Calculated properties

Q: What does vdW-DF give for tin on the chromium site in TaCrS4 (P-6m2, no. 187) (sublattice concentration 1/4)?
A: The near-Fermi-level density of states (DOS, window half-width ≈ 0.4 eV) is 0.564 states/eV per atom, the spin polarization around the Fermi energy is 5.17 %, the total spin moment m_s of the cell is 4.148 μ_B and the highest spin moment of any atom is 1.632 μ_B.

Q: What does PBEsol give for Zn substituting for Si (next to 2 Co, 3 Ni, 1 Pt and 2 Si) in CoPtNi2Si4 (P21/m) (12.5% Zn)?
A: The near-Fermi-level density of states (DOS, window half-width ≈ 0.4 eV) is 0.325 states/eV per atom.

Task: estimate the r2SCAN result for a neutral Ti-on-Se antisite in TiSe (Pnma) (32-atom cell).
Answer: near-Fermi-level density of states (DOS, window half-width ≈ 0.4 eV) 0.672 states/eV per atom

Q: What does GFN1-xTB (tight binding) give for phosphorus on the sulfur site (next to 1 Nb and 2 W) in a sheet of WNbS4 (P doping level: 6.25%)?
A: The near-Fermi-level density of states (DOS, window half-width ≈ 0.4 eV) is 0.642 states/eV per atom.